Calculated properties

formula; space group; case; functional; remark; formation energy [eV]
Si3Ge5; P-43m; neutral Si vacancy, 32-atom cell, Ge-rich; DFT-PBE; -; 2.64
Mg3As2; P42/nmc; neutral As vacancy (site 1 of 3), 40-atom cell, Mg-rich; AM05; doubtful: it includes the strain energy of another functional's geometry; 2.20
TiYGe; P4/nmm; neutral titanium vacancy (V_{Ti}), 24-atom host supercell, chemical potentials taken from the elemental phases; DFT-PBEsol; -; 2.45
AlBAs2; R3m; neutral arsenic vacancy (V_{As}) (next to 1 Al and 3 B), 28-atom host supercell, chemical potentials taken from the elemental phases; DFT (LDA); -; 3.84
TiZrHfN3; Imm2; neutral titanium on the hafnium site (Ti_{Hf}), 30-atom host supercell, chemical potentials taken from the elemental phases; SevenNet-0 (machine-learned potential); -; 0.16
NbLi2SbO6; R-3; neutral oxygen vacancy (V_{O}), 40-atom host supercell, chemical potentials taken from the elemental phases; MACE-MPA-0 (machine-learned potential); doubtful: the cells may differ in a second way, such as a distortion that only some of them made, so their differences needn't come from the stated change; 2.89
antifluorite Mg2Ge; Fm-3m; neutral Ge vacancy, 24-atom cell, Mg-rich; DFT-PBEsol; doubtful; 1.49
spinel dizinc stannate; Fd-3m; neutral zinc vacancy (V_{Zn}), 28-atom host supercell, chemical potentials taken from the elemental phases; DFT-PBE; -; 5.47
GaIn3Se2S2; P3m1; neutral selenium vacancy (V_{Se}) (site 2 of 2), 32-atom host supercell, chemical potentials taken from the elemental phases; PBE+D3(BJ); -; 1.96
AlScMgO4; R3m; neutral magnesium self-interstitial (Mg_{i}), 28-atom supercell, +0.5% in-plane biaxial strain, (0001)-oriented in the ordered crystal's frame, pure-element reservoirs; PET-OMat-S (machine-learned potential); -; 4.54
ordered AlSb0.75P0.25; P-43m; neutral aluminum vacancy (V_{Al}), 32-atom host supercell, chemical potentials taken from the elemental phases; PET-OMat-S (machine-learned potential); -; 2.58
Cu4NiCo; R-3m; neutral copper on the nickel site (Cu_{Ni}), 24-atom host supercell, chemical potentials taken from the elemental phases; DFT-PBEsol; doubtful: it includes the strain energy of another functional's geometry; -0.24
GeSi2; C2/m; neutral germanium vacancy (V_{Ge}), biaxially strained by -3% in the (001) plane ({311} in cubic notation), cell of 36 atoms, germanium-rich conditions; PET-MAD-S 1.6 (machine-learned potential); -; 3.13
ordered Zr0.5Ti0.5S2; P-3m1; neutral zirconium vacancy (V_{Zr}), 24-atom host supercell, chemical potentials taken from the elemental phases; PET-OMat-S+D3(BJ) (machine-learned potential); -; 8.90
AlGa5N4As2; P3m1; neutral arsenic on the nitrogen site (As_{N}) (site 3 of 4), 36-atom host supercell, chemical potentials taken from the elemental phases; MACE-MPA-0 (machine-learned potential); -; 1.81
ordered ZnS0.5Se0.5; P-4m2; neutral sulfur vacancy (V_{S}), 32-atom host supercell, chemical potentials taken from the elemental phases; DFT-r2SCAN; -; 4.12
TiSrGeO5; P2_1/c; neutral oxygen vacancy (V_{O}) (site 4 of 5), 32-atom host supercell, chemical potentials taken from the elemental phases; MACE-MPA-0 (machine-learned potential); -; 4.73
Cu2Ru5NbTa6; Pm; neutral ruthenium on the copper site (Ru_{Cu}) (13-fold site), 28-atom host supercell, chemical potentials taken from the elemental phases; DFT-r2SCAN; doubtful: it includes the strain energy of another functional's geometry; -1.04
Nb2AlC MAX phase; P63/mmc; neutral H interstitial, 32-atom cell, from the pure elements; RPBE; doubtful: it includes the strain energy of another functional's geometry; 0.23
Ti3CN2; C2/m; neutral titanium vacancy (V_{Ti}) (site 1 of 4), 36-atom host supercell, chemical potentials taken from the elemental phases; DFT-PBEsol; -; 4.63
Na6AsPSe8; P-4; neutral sodium vacancy (V_{Na}) (site 1 of 4), 32-atom host supercell, chemical potentials taken from the elemental phases; DFT (LDA); doubtful: it includes the strain energy of another functional's geometry; 2.65
InGa3O6; R3; neutral Ga vacancy (site 2 of 3), 40-atom cell, from the pure elements; SevenNet-0 (machine-learned potential); -; 8.32
MgNaBO3; C2/c; neutral sodium vacancy (V_{Na}), 36-atom host supercell, chemical potentials taken from the elemental phases; DFT-r2SCAN; -; 4.01
Al2GaScO6; Cm; neutral aluminum vacancy (V_{Al}) (site 1 of 2), 30-atom host supercell, chemical potentials taken from the elemental phases; revPBE; doubtful: it includes the strain energy of another functional's geometry; 11.93